DFT results

compound & space group & case & method & average lattice thermal conductivity at 300 K from the Boltzmann transport equation with r2SCAN [W/m·K] & r2SCAN BTE phonon thermal conductivity κ$_{ph}$ in the direction of poorest heat conduction at 300 K [W/m·K] & ratio of largest to smallest principal lattice thermal conductivity at 300 K from the phonon Boltzmann equation at the r²SCAN level & average phonon linewidth-to-frequency ratio at 300 K from the Boltzmann transport equation with r2SCAN [%] & relative coherence contribution to the lattice thermal conductivity at 300 K (BTE, r2SCAN) [%] \\
\hline
K2GaAlSn4 & P21 & temperature: 300 & Boltzmann equation in r2SCAN & 1.23 & 1.06 & 1.26 & 2.58 & 10.50 \\